Calculated properties

MACE-MPA-0 (machine-learned potential) gives the Sb₄Te₃Se₃ (010) surface (Cm, No. 8) (6.2 Å film) a surface energy σ of 0.2 J/m2. DFT (PBE) gives the (111) surface of Mo (Im-3m) (4.6 Å film) a surface energy σ of 3.0 J/m2. In the lab, Mo (bcc, Im-3m) shows a mean surface energy of 2.2 J/m². PET-MAD-S 1.6 (machine-learned potential) gives the LaTiSi₂ (100) surface (Pmn2₁, No. 31) (7.5 Å film) a surface energy σ of 1.2 J/m2. DFT-LDA predicts that the MgSiP₂ (101̄0) surface (R3̄m, No. 166) (7.1 Å film) (remark: doubtful: it includes the strain energy of another functional's geometry) has a surface energy σ of 1.1 J/m2. PET-OMAD-S (machine-learned potential) gives the PtGe₂ (010) surface (Pnnm, No. 58) (9.3 Å film) a surface energy σ of 1.2 J/m2. PET-OMAD-S (machine-learned potential) predicts that the (110) surface of MgCdO2 (P4/mmm) (6.9 Å film) has a surface energy σ of 0.6 J/m2. DFT (PBEsol) predicts that the cementite-type Pd₃P (010) surface (11.1 Å film) has a surface energy σ of 1.5 J/m2. WC gives the HfGeO₄ (001) surface (P2/c, No. 13) (4.9 Å film) (remark: doubtful: it includes the strain energy of another functional's geometry) a surface energy σ of 1.3 J/m2. DFT (PBEsol) gives the (001) surface of CuZn2As2O8 (P-1) (6.3 Å film) a surface energy σ of 0.3 J/m2. DFT (PBE) gives the W₄Re (0001) surface (R3̄m, No. 166) (13.6 Å film) (remark: doubtful: it includes the strain energy of another functional's geometry) a surface energy σ of 3.5 J/m2. SCAN gives the Ga₂PAs (001) surface (C2/m, No. 12) (13.6 Å film) (remark: doubtful: it includes the strain energy of another functional's geometry) a surface energy σ of 1.2 J/m2. WC predicts that the B20 NiSi (001) surface (P2₁3, No. 198) (4.5 Å film) (remark: doubtful: it includes the strain energy of another functional's geometry) has a surface energy σ of 1.3 J/m2. DFT (PBEsol) predicts that the FeCo₂Pt (110) surface (Pmmm, No. 47) (6.3 Å film) has a surface energy σ of 2.2 J/m2. rVV10 predicts that the PtNiSi₂ (100) surface (Pmn2₁, No. 31) (3.5 Å film) (remark: doubtful: it includes the strain energy of another functional's geometry) has a surface energy σ of 1.7 J/m2. r2SCAN meta-GGA gives the ZrTiSi₂ (100) surface (P2₁/m, No. 11) (10.3 Å film) a surface energy σ of 1.9 J/m2. DFT (PBE) gives the (010) surface of CaLaCu4Ge4 (C2/m) (8.4 Å film) a surface energy σ of 1.1 J/m2.